[HSE06] rutile SnO2 (space group P42/mnm), Pd on Sn's site, charge +1, spin 1/2, about C2v symmetry, nucleus: Sn with 6 O at 2.05 to 2.10 Å, 5.49 Å from the atom with the most spin, mean of 2 alike (remark: the isotropic part lacks core polarization): ¹¹⁹Sn isotropic hyperfine parameter = 8.29 MHz, anisotropic ¹¹⁹Sn hyperfine coupling constant b (A∥ = a + 2b) = 0.56 MHz